Computed values

With r²SCAN, we obtain for an O atom (neighbours Zn at 1.85 Å (which has 3 O), Ga at 1.89 Å (4 O), In at 2.12 Å (3 O); 2.71 Å from the defect) at an O vacancy holding one H (charge +1; as H on metal; the missing O was bonded to 2 In and 1 Zn; nearest metals In at 2.1 Å, Zn at 2.5 Å, In at 2.6 Å, Zn at 2.9 Å and Zn at 3.7 Å) in amorphous InGaZnO4 with a low mass density of 4.75 g cm⁻³ (remark: not checked against measurements; a learned potential made the glass; without the cell's charged background, about 0.2 eV higher per unit of positive charge; with the core hole its sign may differ) an O 1s binding energy shift without final-state effects, relative to the O average in the defect-free film of 0.37 eV and an initial-state contribution to the O 1s binding energy shift, referenced to the same atom with no defect present of 0.65 eV.